{"compound": "single Zn atom on free-standing monolayer 1H-MoTe2 with one Te of the top layer substituted by O", "method": "HSE06+rVV10 on r2SCAN+rVV10 geometries", "remark": "not checked against measurements; assumes that the spin changes freely", "activation energy for passing through the sheet from above, starting from the landing site [eV]": 2.13, "energy barrier for penetration through the sheet from below, measured from the landing site [eV]": 1.80}